DFT results

Crystal, Functional, Specific interface energy γi [J/m2]
Co2Si/6H-SiC (0001) Schottky contact, DFT (r2SCAN), 2.09
PdIn/diamond (001) Schottky contact, DFT (r2SCAN), 4.59
VP/GaN (10-10) Schottky contact, DFT (r2SCAN), 1.95
Eu/Cd2SeTe (001) Schottky contact, DFT (r2SCAN), -5.31
NbCrN/Si (001) Schottky contact, DFT (r2SCAN), 0.84
Ti2Cu3/AlN (10-10) Schottky contact, DFT (r2SCAN), 1.79
VNi3 on F-terminated diamond(111), DFT (r2SCAN), -3.24
YC2/BP (110) Schottky contact, DFT (r2SCAN), 0.77
PtSn/Ga2AsP (001) Schottky contact, DFT (r2SCAN), 0.84
YGe on ZnO(0001), DFT (r2SCAN), -5.11
VPt2 on ZnSe(110), DFT (r2SCAN), 1.49
Y5Ge3 on α-Ga2O3(0001), DFT (r2SCAN), -4.02
V/Ga2AsP (110) Schottky contact, DFT (r2SCAN), 0.32
OsO2 on GaN(000-1), DFT (r2SCAN), -1.04
Zr2Pd on β-Ga2O3(001), DFT (r2SCAN), -4.75
LaCu2 on InP(001), DFT (r2SCAN), -1.35